With GGA-PBE, we obtain for the Ni-Pt compound NiPt [R-3m] (under biaxial strain of +2% in the (0001) plane, other dimensions fixed) (remark: doubtful) an energy relative to the unstrained cell of 16.19 meV/atom.

With MACE-MPA-0 (machine-learned potential), we obtain for the zirconium tantalum molybdenum silicide Zr$_3$Ta$_3$Mo$_2$Si$_4$ [Amm2] (sheared by +1.2% between the [100] and [001] axes) an energy relative to the unstrained cell of 0.835 meV/atom and a shear stress of 1.337 GPa.

Calculations on a two-dimensional crystal of GeSe (uniaxial ε = +4.8% along the shortest lattice translation) with GGA-PBEsol yield an energy relative to the unstrained cell of 11.72 meV/atom and a uniaxial stress, positive in tension of 2.026 N/m.

Calculations on Ga$_2$Al$_3$As$_4$Sb [R3m] (+2.4% (10-10) biaxial strain) with PET-OMat-S (machine-learned potential) yield an energy relative to the unstrained cell of 10.73 meV/atom and a mean in-plane stress, positive in tension of 2.771 GPa.